DFT results

| Crystal | Space group | System | Theory | Calculated bandgap [eV] |
|---|---|---|---|---|
| In4NP3 (11-20) | P3m1 | 6.0 Å film | HISS | 2.00 |
| V4MoPt5 | P4/mmm | - | HSEsol | 0.00 |
| WHf2S6 | P-31m | - | PBEsol+SOC | 0.00 |
| calcium lanthanum cobalt phosphide (CaLaCo4P4) | P4/mmm | - | DFT-r2SCAN | 0.00 |